Calculated properties

At the r2SCAN level, K3Ag3P2 in R-3m shows a crystallographic density D_x of 3.954 g/cm^3, a mean nearest-neighbor separation of 2.811 angstrom, a unit cell dimension a of 5.930 angstrom, a c-axis lattice parameter of 20.80 angstrom and an average of the 2 shortest interatomic distances from the Ag site of 2.456 angstrom.

According to r2SCAN, Sc2Al2GeO8 in C2/m has a crystallographic density D_x of 4.196 g/cm^3, a mean nearest-neighbor separation of 1.889 angstrom, a unit cell dimension a of 11.24 angstrom, a b-axis lattice constant of 2.951 angstrom, a c-axis lattice parameter of 9.779 angstrom and a lattice parameter β (conventional cell) of 122.8 deg.

At the r2SCAN level, K2Y2Se3S in Cm shows a crystallographic density D_x of 3.800 g/cm^3, a mean nearest-neighbor separation of 2.947 angstrom, a unit cell dimension a of 17.12 angstrom, a b-axis lattice constant of 4.126 angstrom, a c-axis lattice parameter of 7.145 angstrom and a lattice parameter β (conventional cell) of 114.6 deg.

According to HSE06, BaNbNO2 in P4mm has a crystallographic density D_x of 6.259 g/cm^3, a mean nearest-neighbor separation of 2.088 angstrom, a unit cell dimension a of 4.021 angstrom, a c-axis lattice parameter of 4.533 angstrom and an average of the 8 shortest interatomic distances from the Ba site of 2.840 angstrom.

According to r2SCAN, In3NbS4 in I-43m has a crystallographic density D_x of 4.255 g/cm^3, a mean nearest-neighbor separation of 2.591 angstrom, a unit cell dimension a of 7.614 angstrom and an average of the 4 shortest interatomic distances from the In site of 3.110 angstrom.

According to r2SCAN, Tl2PbGeBr6 in R3 has a crystallographic density D_x of 5.288 g/cm^3, a mean nearest-neighbor separation of 2.877 angstrom, a unit cell dimension a of 8.070 angstrom, a c-axis lattice parameter of 19.51 angstrom and an average of the 6 shortest interatomic distances from the Ge site of 2.850 angstrom.

According to r2SCAN, C14 ZrAl2 in P63/mmc has a crystallographic density D_x of 4.571 g/cm^3, a mean nearest-neighbor separation of 2.767 angstrom, a unit cell dimension a of 5.278 angstrom, a c-axis lattice parameter of 8.744 angstrom and an average of the 16 shortest interatomic distances from the Zr site of 3.141 angstrom. In experiments on ZrAl2 (P63/mmc), the density is 4.561 g/cm³ (X-ray density) and a = 5.282, c = 8.748 Å (Zn2Mg type).

According to HSE06, HfTi2SiO8 in Imm2 has a crystallographic density D_x of 5.863 g/cm^3, a mean nearest-neighbor separation of 1.859 angstrom, a unit cell dimension a of 6.394 angstrom, a b-axis lattice constant of 6.443 angstrom, a c-axis lattice parameter of 5.917 angstrom and an average of the 6 shortest interatomic distances from the Si site of 1.817 angstrom.

At the r2SCAN level, In8PAs3Sb4 in R3m shows a crystallographic density D_x of 5.486 g/cm^3, a mean nearest-neighbor separation of 2.700 angstrom, a unit cell dimension a of 4.461 angstrom, a c-axis lattice parameter of 87.54 angstrom and an average of the 4 shortest interatomic distances from the In site of 2.735 angstrom.

According to r2SCAN, Li2CaSi in F-43m has a crystallographic density D_x of 1.712 g/cm^3, a mean nearest-neighbor separation of 2.956 angstrom, a unit cell dimension a of 6.828 angstrom and an average of the 8 shortest interatomic distances from the Ca site of 2.956 angstrom.

According to r2SCAN, Cr3Ge in Pm-3m has a crystallographic density D_x of 7.885 g/cm^3, a mean nearest-neighbor separation of 2.572 angstrom, a unit cell dimension a of 3.638 angstrom and an average of the 12 shortest interatomic distances from the Cr site of 2.572 angstrom. As measured, Cr3Ge (cubic, Pm-3n) has a density of 7.28 g/cm³.

According to r2SCAN, Mo3Cu2Al in P4/mmm has a crystallographic density D_x of 8.689 g/cm^3, a mean nearest-neighbor separation of 2.643 angstrom, a unit cell dimension a of 2.643 angstrom, a c-axis lattice parameter of 12.09 angstrom and an average of the 12 shortest interatomic distances from the Mo site of 2.713 angstrom.

According to r2SCAN, Sr4As in Pm-3m has a crystallographic density D_x of 2.967 g/cm^3, a mean nearest-neighbor separation of 3.355 angstrom, a unit cell dimension a of 6.198 angstrom and an average distance from the Sr site to the atoms in its nearest-neighbour shell of 3.954 angstrom.

At the r2SCAN level, ZrIr2Ga in I4/mmm shows a crystallographic density D_x of 14.33 g/cm^3, a mean nearest-neighbor separation of 2.760 angstrom and an average distance from Zr to its 12 nearest neighbors of 2.830 angstrom.

At the HSE06 level, AgTlInAlF6 in F-43m shows a crystallographic density D_x of 5.951 g/cm^3, a mean nearest-neighbor separation of 2.132 angstrom, a unit cell dimension a of 8.591 angstrom, an average distance from Tl to its 12 nearest neighbors of 3.055 angstrom and an average distance from In to its 12 nearest neighbors of 3.055 angstrom.

According to HSE06, YScGe2O7 in C2 has a crystallographic density D_x of 4.502 g/cm^3, a mean nearest-neighbor separation of 1.820 angstrom, a unit cell dimension a of 6.794 angstrom, a b-axis lattice constant of 8.860 angstrom, a c-axis lattice parameter of 4.896 angstrom and a lattice parameter β (conventional cell) of 101.8 deg.

At the r2SCAN level, RbNa2SbSeS3 in Cm shows a crystallographic density D_x of 3.061 g/cm^3, a mean nearest-neighbor separation of 2.606 angstrom, a unit cell dimension a of 8.607 angstrom, a b-axis lattice constant of 10.10 angstrom, a c-axis lattice parameter of 6.821 angstrom and a lattice parameter β (conventional cell) of 128.4 deg.

According to r2SCAN+D3(BJ), LiH2I in P21/m has a crystallographic density D_x of 2.924 g/cm^3, a unit cell dimension a of 4.125 angstrom, a b-axis lattice constant of 4.146 angstrom and a lattice parameter β (conventional cell) of 90.77 deg.

According to r2SCAN+rVV10, HfPt2S4Se2 in P-3m1 has a crystallographic density D_x of 7.461 g/cm^3, a mean nearest-neighbor separation of 2.474 angstrom, a unit cell dimension a of 3.625 angstrom, a c-axis lattice parameter of 16.71 angstrom and an average of the 6 shortest interatomic distances from the Pt site of 2.450 angstrom.

At the r2SCAN level, Ga4SnBi2Se in I-42m shows a crystallographic density D_x of 6.303 g/cm^3, a mean nearest-neighbor separation of 2.641 angstrom, a unit cell dimension a of 6.175 angstrom, a c-axis lattice parameter of 12.36 angstrom and an average of the 4 shortest interatomic distances from the Bi site of 2.722 angstrom.

According to r2SCAN, YBiOS2 in Ima2 has a crystallographic density D_x of 6.061 g/cm^3, a mean nearest-neighbor separation of 2.438 angstrom, a unit cell dimension a of 5.637 angstrom, a b-axis lattice constant of 6.742 angstrom, a c-axis lattice parameter of 10.90 angstrom and an average distance from Bi to its 2 nearest neighbors of 2.357 angstrom.

According to r2SCAN, CsInSe in C2/m has a crystallographic density D_x of 4.333 g/cm^3, a mean nearest-neighbor separation of 3.093 angstrom, a unit cell dimension a of 15.46 angstrom, a b-axis lattice constant of 4.344 angstrom, a c-axis lattice parameter of 7.991 angstrom and a lattice parameter β (conventional cell) of 111.1 deg.

At the r2SCAN level, SrAg2In in F-43m shows a crystallographic density D_x of 7.191 g/cm^3, a mean nearest-neighbor separation of 3.154 angstrom, a unit cell dimension a of 7.283 angstrom and an average of the 8 shortest interatomic distances from the Ag site of 3.154 angstrom.

At the r2SCAN level, Ca4TeO3 in Pm-3m shows a crystallographic density D_x of 3.528 g/cm^3, a mean nearest-neighbor separation of 2.704 angstrom, a unit cell dimension a of 5.407 angstrom, an average distance from O to its 6 nearest neighbors of 2.704 angstrom and an average distance from Te to its 6 nearest neighbors of 2.704 angstrom.